Computed values

## ZrNbO4 (space group C2/m)
r2SCAN meta-GGA results
band gap pressure coefficient: -8.0 meV/GPa
computed derivative of the band gap with respect to ln V: 1.45 eV
computed aV (lowest direct gap): 0.79 eV
K: 182 GPa